Calculated properties

When W on Hf's site next to a vacancy of Hf in monoclinic HfO2 in P21/c (charge -1, spin 1/2, about C1 symmetry, nucleus: Hf with 7 O at 2.04 to 2.26 Å, 4.28 Å from the atom with the most spin) is calculated with DD-PBE0 on HSE06 geometries (remark: this charge is never the stable one), the Voronoi atomic spin population ρ is 0.001 electrons.